[DFT (LDA)] Zn2SSe (P3m1, trigonal), neutral Se monovacancy (site 2 of 3), 36-atom cell, from the pure elements (remark: doubtful: it includes the strain energy of another functional's geometry): formation energy = 4.15 eV
[HSE06@PBE] Sr2MgH6, (10-10)-oriented film, about 9 Å thick (on the ordered crystal's own axes), with Br for the outermost H: theoretical energy gap = 3.23 eV